Calculated properties

Compound  Space group  Case  Method  Remark  Overall reaction energy, normalised to the number of atoms removed [eV]
fluorinated β-Ga2O3(010), with 11.6 F per nm²  -  reaction Ga* + 3 F* + CO(g) → Ga vacancy + GaF3(CO)(g) at a top Ga atom (originally bonded to 3 F and 2 O), 1.37 nm² cell  rev-vdW-DF2//r²SCAN+rVV10  not checked against measurements; the surface is metastable, as it has a lower form  3.49
fluorinated α-Al2O3 (0001) surface with an F coverage of 10.2 nm⁻²  -  reaction Al* + 3 F* + 3 Sn(acac)2(g) → Al vacancy + Al(acac)3(g) + 3 SnF(acac)(g) at a top Al atom (originally bonded to 3 F and 3 O), reconstructed surface, 1.37 nm² cell  r²SCAN+rVV10  this method missed its lab check on which materials etch; the starting site has a lower form; the surface has many rebuilt forms, and lower ones may exist  2.83
MgF2(110) facet  -  reaction Mg* + 2 F* + CO(g) → Mg vacancy + MgF2(CO)(g) at a top Mg atom (originally bonded to 5 F), 1.58 nm² supercell  HSE06-D3(BJ)//r²SCAN+rVV10  not checked against measurements  5.50
GaF3(s)  R-3c  etch reaction GaF3(s) + 2 CH3OH(g) → GaF(OCH3)2(g) + 2 HF(g)  r²SCAN+rVV10  -  3.40
HfF4(100) with one added HfF4 unit  -  reaction Hf* + 4 F* + 4 Al(CH3)3(g) → Hf(CH3)4(g) + 4 AlF(CH3)2(g) at the added Hf atom (originally bonded to 6 F), 1.52 nm² supercell  ωB97M-V//r²SCAN+rVV10  r2SCAN+rVV10 missed its lab check on which materials etch  3.28
LaF3(s)  P-3c1  etch reaction LaF3(s) + 2 C2H6(g) → LaF(C2H5)2(g) + 2 HF(g)  ωB97M-V//r²SCAN+rVV10  only r2SCAN+rVV10 has a lab check's verdict  10.31
fluorine-terminated m-HfO2(-111) with a F surface density of 18.3 nm⁻²  -  reaction Hf* + 4 F* + Zn(C2H5)2(g) → Hf vacancy + HfF3(C2H5)(g) + ZnF(C2H5)(g) at a top Hf atom (originally bonded to already come out onto the surface, 6.3 Å from its site, and has 6 F), reconstructed surface, 1.31 nm² cell  ωB97M-V//r²SCAN+rVV10  r2SCAN+rVV10 missed its lab check on which materials etch; the surface has many rebuilt forms, and lower ones may exist; the surface is metastable, as it has a lower form  3.98
ScF3(100) surface at a six-coordinate site  -  reaction Sc* + 3 F* + Sn(acac)2(g) → Sc vacancy + ScF2(acac)(g) + SnF(acac)(g) at a top Sc atom (originally bonded to 6 F), 1.62 nm² supercell  HSE06-D3(BJ)//r²SCAN+rVV10  r2SCAN+rVV10 missed its lab check on which materials etch; includes a rearrangement of the surface; the vacancy's form may be peculiar to r2SCAN+rVV10  3.91
SnF4(s)  I4/mmm  etch reaction SnF4(s) + 4 Hacac(g) → Sn(acac)4(g) + 4 HF(g)  r²SCAN+rVV10  -  2.36
HfF4(100)  -  reaction Hf* + 4 F* + Ga(NMe2)3(g) → Hf vacancy + HfF3(NMe2)(g) + GaF(NMe2)2(g) at a top Hf atom (originally bonded to 6 F), 1.52 nm² cell  HSE06-D3(BJ)//r²SCAN+rVV10  r2SCAN+rVV10 missed its lab check on which materials etch  3.58
MgCl2(s)  R-3m  etch reaction MgCl2(s) + C2H6(g) → MgCl(C2H5)(g) + HCl(g)  rev-vdW-DF2//r²SCAN+rVV10  only r2SCAN+rVV10 has a lab check's verdict  4.65
CoCl2(10-14) facet  -  reaction Co* + 2 Cl* + pyridine(g) → Co vacancy + CoCl2(py)(g) (py = pyridine) at a top Co atom (originally bonded to 5 Cl), 1.49 nm² supercell  ωB97M-V//r²SCAN+rVV10  not checked against measurements  1.76
MnCl2(10-14)  -  reaction Mn* + 2 Cl* + 2 PMe3(g) → Mn vacancy + MnCl2(PMe3)2(g) at a top Mn atom (originally bonded to 5 Cl), 1.58 nm² cell  rev-vdW-DF2//r²SCAN+rVV10  not checked against measurements  0.25
CuCl2(001) facet  -  reaction Cu* + 2 Cl* + 2 CH3CN(g) → Cu vacancy + CuCl2(CH3CN)2(g) at a top Cu atom (originally bonded to 4 Cl), 1.67 nm² supercell  r²SCAN+rVV10  not checked against measurements; a lower magnetic state may exist  2.11
ZnF2(s)  P42/mnm  etch reaction ZnF2(s) + CH3OH(g) → ZnF(OCH3)(g) + HF(g)  RPBE//r²SCAN+rVV10  only r2SCAN+rVV10 has a lab check's verdict  1.66
YF3(010) facet  -  reaction Y* + 3 F* + Sn(acac)2(g) → Y vacancy + YF2(acac)(g) + SnF(acac)(g) at a top Y atom (originally bonded to 8 F), 1.66 nm² supercell  ωB97M-V//r²SCAN+rVV10  r2SCAN+rVV10 missed its lab check on which materials etch  5.62